Simulation summary

| Crystal | Space group | Method | Result |
|---|---|---|---|
| ScHf5Rh6 | Cmmm | DFT (r2SCAN) | mean atoms-in-molecules (AIM) basin volume for Sc 10.2 Å^3; mean atoms-in-molecules (AIM) basin volume for Hf 13.3 Å^3; mean atoms-in-molecules (AIM) basin volume for Rh 21.5 Å^3 |
| ScRh2Sb2 | Pmmn | DFT (r2SCAN) | mean atoms-in-molecules (AIM) basin volume for Sc 10.9 Å^3; mean atoms-in-molecules (AIM) basin volume for Rh 20.4 Å^3; mean atoms-in-molecules (AIM) basin volume for Sb 23.2 Å^3 |
| Mn22AlC6 | Fm-3m | DFT (r2SCAN) | mean atoms-in-molecules (AIM) basin volume for Mn 11.0 Å^3; mean atoms-in-molecules (AIM) basin volume for Al 7.6 Å^3; mean atoms-in-molecules (AIM) basin volume for C 9.7 Å^3 |
| BaVOF4 | Fdd2 | r²SCAN+U | mean atoms-in-molecules (AIM) basin volume for Ba 23.6 Å^3; mean atoms-in-molecules (AIM) basin volume for V 7.0 Å^3; mean atoms-in-molecules (AIM) basin volume for O 15.1 Å^3; mean atoms-in-molecules (AIM) basin volume for F 13.6 Å^3 |
| thulium phosphide | Fm-3m | DFT (r2SCAN) | mean atoms-in-molecules (AIM) basin volume for Tm 14.8 Å^3; mean atoms-in-molecules (AIM) basin volume for P 28.5 Å^3 |
| C10H14N8O5 | Pmmn | r²SCAN+rVV10 | mean atoms-in-molecules (AIM) basin volume for C 5.3 Å^3; mean atoms-in-molecules (AIM) basin volume for H 4.4 Å^3; mean atoms-in-molecules (AIM) basin volume for O 16.8 Å^3; mean atoms-in-molecules (AIM) basin volume for N 12.0 Å^3 |
| CaNi6Zn6 | Immm | DFT (r2SCAN) | mean atoms-in-molecules (AIM) basin volume for Ca 12.2 Å^3; mean atoms-in-molecules (AIM) basin volume for Ni 13.1 Å^3; mean atoms-in-molecules (AIM) basin volume for Zn 13.4 Å^3 |
| SrCaTi2O6 | Cmcm | DFT (r2SCAN) | mean atoms-in-molecules (AIM) basin volume for Sr 14.9 Å^3; mean atoms-in-molecules (AIM) basin volume for Ca 11.8 Å^3; mean atoms-in-molecules (AIM) basin volume for Ti 6.7 Å^3; mean atoms-in-molecules (AIM) basin volume for O 12.6 Å^3 |
| MnSnGeO5 | C2/c | r²SCAN+U | mean atoms-in-molecules (AIM) basin volume for Mn 11.6 Å^3; mean atoms-in-molecules (AIM) basin volume for Sn 9.7 Å^3; mean atoms-in-molecules (AIM) basin volume for Ge 7.8 Å^3; mean atoms-in-molecules (AIM) basin volume for O 13.8 Å^3 |
| K2Cu2IrO6 | R-3m | r²SCAN+U | mean atoms-in-molecules (AIM) basin volume for K 18.2 Å^3; mean atoms-in-molecules (AIM) basin volume for Cu 13.4 Å^3; mean atoms-in-molecules (AIM) basin volume for Ir 10.4 Å^3; mean atoms-in-molecules (AIM) basin volume for O 13.8 Å^3 |
| Sr2Ir2Ga | C2/c | DFT (r2SCAN) | mean atoms-in-molecules (AIM) basin volume for Sr 19.0 Å^3; mean atoms-in-molecules (AIM) basin volume for Ir 29.1 Å^3; mean atoms-in-molecules (AIM) basin volume for Ga 19.1 Å^3 |
| Cs3Rb2UO6 | C2/m | DFT (r2SCAN) | mean atoms-in-molecules (AIM) basin volume for Cs 34.1 Å^3; mean atoms-in-molecules (AIM) basin volume for Rb 25.9 Å^3; mean atoms-in-molecules (AIM) basin volume for U 14.2 Å^3; mean atoms-in-molecules (AIM) basin volume for O 16.8 Å^3 |
| ScZrNi | Pnma | DFT (r2SCAN) | mean atoms-in-molecules (AIM) basin volume for Sc 12.6 Å^3; mean atoms-in-molecules (AIM) basin volume for Zr 17.5 Å^3; mean atoms-in-molecules (AIM) basin volume for Ni 26.4 Å^3 |
| Y2Cu5Al5 | Pmmm | DFT (r2SCAN) | mean atoms-in-molecules (AIM) basin volume for Y 15.8 Å^3; mean atoms-in-molecules (AIM) basin volume for Cu 19.1 Å^3; mean atoms-in-molecules (AIM) basin volume for Al 13.1 Å^3 |
| Ho2Te5 | Cmcm | r²SCAN+rVV10 | mean atoms-in-molecules (AIM) basin volume for Ho 17.0 Å^3; mean atoms-in-molecules (AIM) basin volume for Te 33.9 Å^3 |
| Fr2SnO3 | Cmcm | DFT (r2SCAN) | mean atoms-in-molecules (AIM) basin volume for Fr 35.8 Å^3; mean atoms-in-molecules (AIM) basin volume for Sn 12.3 Å^3; mean atoms-in-molecules (AIM) basin volume for O 17.1 Å^3 |
| Ca2TeO5 | P21/c | DFT (r2SCAN) | mean atoms-in-molecules (AIM) basin volume for Ca 12.0 Å^3; mean atoms-in-molecules (AIM) basin volume for Te 8.6 Å^3; mean atoms-in-molecules (AIM) basin volume for O 14.5 Å^3 |
| PON3F2 | P-1 | r²SCAN+rVV10 | mean atoms-in-molecules (AIM) basin volume for P 3.0 Å^3; mean atoms-in-molecules (AIM) basin volume for O 18.4 Å^3; mean atoms-in-molecules (AIM) basin volume for N 13.6 Å^3; mean atoms-in-molecules (AIM) basin volume for F 15.4 Å^3 |
| Zr12CuAl3 | P4/mmm | DFT (r2SCAN) | mean atoms-in-molecules (AIM) basin volume for Zr 19.7 Å^3; mean atoms-in-molecules (AIM) basin volume for Cu 22.4 Å^3; mean atoms-in-molecules (AIM) basin volume for Al 24.3 Å^3 |
| BaYCuTeSe2 | Cmcm | r²SCAN+rVV10 | mean atoms-in-molecules (AIM) basin volume for Ba 27.6 Å^3; mean atoms-in-molecules (AIM) basin volume for Y 15.3 Å^3; mean atoms-in-molecules (AIM) basin volume for Cu 15.1 Å^3; mean atoms-in-molecules (AIM) basin volume for Te 38.8 Å^3; mean atoms-in-molecules (AIM) basin volume for Se 35.7 Å^3 |
| RbK2Ag3P2 | R-3m | r²SCAN+rVV10 | mean atoms-in-molecules (AIM) basin volume for Rb 29.0 Å^3; mean atoms-in-molecules (AIM) basin volume for K 21.0 Å^3; mean atoms-in-molecules (AIM) basin volume for Ag 24.4 Å^3; mean atoms-in-molecules (AIM) basin volume for P 32.6 Å^3 |
| Ti6IrSn | Pm-3 | DFT (r2SCAN) | mean atoms-in-molecules (AIM) basin volume for Ti 12.8 Å^3; mean atoms-in-molecules (AIM) basin volume for Ir 29.3 Å^3; mean atoms-in-molecules (AIM) basin volume for Sn 27.0 Å^3 |
| YAuOS | P2221 | DFT (r2SCAN) | mean atoms-in-molecules (AIM) basin volume for Y 13.5 Å^3; mean atoms-in-molecules (AIM) basin volume for Au 30.9 Å^3; mean atoms-in-molecules (AIM) basin volume for O 14.2 Å^3; mean atoms-in-molecules (AIM) basin volume for S 26.0 Å^3 |
| Ir2Ga2Si | P-3m1 | DFT (r2SCAN) | mean atoms-in-molecules (AIM) basin volume for Ir 20.3 Å^3; mean atoms-in-molecules (AIM) basin volume for Ga 12.7 Å^3; mean atoms-in-molecules (AIM) basin volume for Si 9.8 Å^3 |